compound & symmetry & method & remark & energy of mixing from Zr2N2O and Hf2N2O in the I4/mmm structure [meV/atom] \\
\hline
Hf$_{3}$ZrN$_{4}$O$_{2}$ & Amm2, orthorhombic & r²SCAN & - & 1.299 \\
HfZrN2O & I4mm & DFT-LDA & doubtful: it includes the strain energy of another functional's geometry & 1.246 \\